{"formula": "NaBiTi2O6", "sg": "R3", "case": "at 4 GPa", "xc": "LDA", "enthalpy relative to the P4mm structure [meV/atom]": -26.94}